Simulation summary

compound	space group	method	result
Fe5Si3O12	Cc, #9	r²SCAN+U	me*[010] 13 m_0; electron m* at 9° relative to the a axis 16 m_0; electron effective mass at 9° from c* 21 m_0
Ca2GaVO6	P21/c	r²SCAN	me*[010] 2.6 m_0; me* at 17° from c 3.1 m_0; me* (17° from a*) 3.4 m_0
Cs3PdCl5	P4/mbm, #127	r²SCAN+rVV10	conduction-band effective mass along c 7.7 m_0
KAuI3	P21/c, #14	r²SCAN+rVV10	electron effective mass at 2° from c* 0.13 m_0; electron m* at 2° relative to the a axis 0.99 m_0; me*[010] 1.5 m_0
SrCuCoF6	C2, #5	r²SCAN+U	me* at 5° from [101] 35 m_0
Zr2Sb2S7	Imm2, #44	r²SCAN+rVV10	conduction-band effective mass along a 0.45 m_0; me*[010] 2.3 m_0; conduction-band effective mass along c 7.8 m_0
MnP2S6	C2, #5	r²SCAN+rVV10	me*[010] 2.2 m_0; conduction-band effective mass along a 2.7 m_0; me* (⊥ ab) 29 m_0
Fe9Ti7O24	P1, #1	r²SCAN+U	me* at 3° from [101] 49 m_0